Calculated properties

Compound; System; Functional; Remark; Intensity-weighted average harmonic wavenumber [1/cm]
GaN(10-10) with all Ga on-top sites singly occupied by NH2 and all N on-top sites by H; "band of the antisymmetric Ga-N stretch of NH bonded to three Ga (mixed with the Ga-N stretch of NH2 bonded to Ga; 11 modes per cell), computational cell 1.0 nm² in area"; DFT (PBEsol); less sure, as it couples to atoms that were held; 567